When ScPd (Pm-3m) is measured, the band gap is 0 eV (CsCl type, a metal, no gap).
Q: What does r²SCAN give for ScPd (Pm-3m)?
A: The computed energy gap is 0.00 eV.

Task: estimate the r²SCAN result for Ag4In8Sr (I4/mmm, No. 139).
Answer: superconducting transition temperature for μ* = 0.10 1.3 K and superconducting transition temperature for μ* = 0.16 0.48 K

Task: estimate the r²SCAN result for CaCu2O6Sr3 (Cm, No. 8).
Answer: largest phonon frequency in the Brillouin zone 593 cm^-1, highest zone-center longitudinal optical phonon frequency 593 cm^-1, phonon band center 272 cm^-1, Debye characteristic temperature from the first moment of the phonon spectrum 522 K, maximum phonon gap 0 cm^-1 and vibrational zero-point energy 50.6 meV/atom

Task: estimate the r²SCAN result for CrFLaO4 (C2/m, No. 12) (remark: without LO-TO splitting).
Answer: highest phonon wavenumber at q = 0 (without LO–TO splitting) 985 cm^-1

Task: estimate the HSE06 + spin-orbit coupling result for clinosafflorite (cobalt diarsenide).
Answer: relaxation-time-normalized electrical conductivity of the undoped crystal along its most conductive axis at 300 K 0.016 ×10¹⁸ per Ω m s, relaxation-time-normalized electrical conductivity of the undoped crystal along its most conductive axis at 600 K 0.89 ×10¹⁸ per Ω m s, relaxation-time-normalized electrical conductivity of the undoped crystal along its most conductive axis at 900 K 4.7 ×10¹⁸ per Ω m s, σ_2/τ (undoped, 300 K) 0.0082 ×10¹⁸ per Ω m s, σ_2/τ (undoped, 600 K) 0.42 ×10¹⁸ per Ω m s and σ_2/τ (undoped, 900 K) 2.2 ×10¹⁸ per Ω m s

Task: estimate the r²SCAN result for BaMg4In8 (I4/mmm).
Answer: Drude plasma energy 5.9 eV, Fermi velocity v_F (rms) 0.95 ×10⁶ m/s, logarithmic average phonon frequency ω_log 8.1 meV, α²F(ω)/ω-weighted RMS phonon energy 11 meV, electron-phonon coupling constant λ times mean square phonon energy 74 meV² and phonon energy at which the cumulative electron-phonon coupling λ(ω) reaches half its total 7.4 meV

Q: What does HSE06 + spin-orbit coupling give for negative charge carriers (e⁻) in AlBaFO4Sr2 (I4/mcm, No. 140)?
A: The Seebeck coefficient α for a doping density of 1e+18/cm³ at 900 K is -678 μV/K, the Seebeck coefficient α for a doping density of 1e+19/cm³ at 900 K is -481 μV/K, the Seebeck coefficient α for a doping density of 1e+20/cm³ at 900 K is -290 μV/K and the Seebeck coefficient α for a doping density of 1e+21/cm³ at 900 K is -119 μV/K.

Q: What does r²SCAN + spin-orbit coupling give for electrons in MgNb2O6 (P42/mnm)?
A: The Seebeck coefficient α for a doping density of 1e+18/cm³ at 900 K is -768 μV/K, the Seebeck coefficient α for a doping density of 1e+19/cm³ at 900 K is -569 μV/K, the Seebeck coefficient α for a doping density of 1e+20/cm³ at 900 K is -371 μV/K and the Seebeck coefficient α for a doping density of 1e+21/cm³ at 900 K is -173 μV/K.

Q: What does HSE06 + spin-orbit coupling give for positive charge carriers (holes) in CRh3Sc (Pm-3m, No. 221)?
A: The max. power factor/τ (T = 300 K) is 23 ×10¹⁰ W/(m K² s), the max. power factor/τ (T = 600 K) is 67 ×10¹⁰ W/(m K² s) and the max. power factor/τ (T = 900 K) is 110 ×10¹⁰ W/(m K² s).

Task: estimate the r²SCAN+U result for As2NiO6 (P-31m, No. 162) (evaluated at temperature T = 600 K).
Answer: 50% thermal conductivity accumulation frequency at 100 nm grain size 124 cm^-1 and 90% thermal conductivity accumulation frequency at 100 nm grain size 396 cm^-1

Q: What does r²SCAN give for CaMn2O5S2Sr3 (I-4m2, No. 119)?
A: The mean on-site force constant Φ_ii of Sr is 108 N/m, the mean on-site force constant Φ_ii of Ca is 108 N/m, the mean on-site force constant Φ_ii of Mn is 295 N/m, the mean on-site force constant Φ_ii of O is 162 N/m and the mean on-site force constant Φ_ii of S is 84 N/m.

Task: estimate the r²SCAN + spin-orbit coupling result for YCuMgSe3 (P21/m) (remark: The undoped crystal's own electrons and holes change the coefficient by 10 μV/K or more up to 10¹⁸ per cm³ at 900 K, and the second set's often at heavier doping and lower temperature too. Those values hang on the gap, and on giving electrons and holes the same relaxation time. r2SCAN usually makes a gap too narrow. HSE06 gives these bands a gap of 1.54 eV).
Answer: σ/τ at zero doping and T = 600 K 0.00057 ×10¹⁸ per Ω m s and σ/τ at zero doping and T = 900 K 0.021 ×10¹⁸ per Ω m s

Q: What does r²SCAN give for B6Ba7O18Sn (R-3, No. 148) (evaluated at temperature T = 300 K)?
A: The 50% thermal conductivity accumulation frequency at 100 nm grain size is 41 cm^-1 and the 90% thermal conductivity accumulation frequency at 100 nm grain size is 136 cm^-1.

Task: estimate the HSE06 + spin-orbit coupling result for positive charge carriers (holes) in wurtzite-derived N3PZn2.
Answer: Seebeck coefficient α for a doping density of 1e+18/cm³ at 900 K 774 μV/K, Seebeck coefficient α for a doping density of 1e+19/cm³ at 900 K 576 μV/K, Seebeck coefficient α for a doping density of 1e+20/cm³ at 900 K 381 μV/K and Seebeck coefficient α for a doping density of 1e+21/cm³ at 900 K 199 μV/K

Q: What does r²SCAN+U give for manganese aluminate spinel (Fd-3m, No. 227)?
A: The rms vibrational amplitude of manganese along a single axis at T = 298 K is 0.067 Å, the rms vibrational amplitude of aluminum along a single axis at T = 298 K is 0.060 Å and the rms vibrational amplitude of oxygen along a single axis at T = 298 K is 0.066 Å.

Q: What does r²SCAN+rVV10 give for Br6Na2Tc (P2_1/c, No. 14)?
A: The mean on-site force constant Φ_ii of Na is 22 N/m, the mean on-site force constant Φ_ii of Tc is 229 N/m and the mean on-site force constant Φ_ii of Br is 72 N/m.